DFT results

According to SevenNet-0 (machine-learned potential), the sodium lithium sulfide NaLiS [F-43m] has a volume of 20.2 Å³ per atom.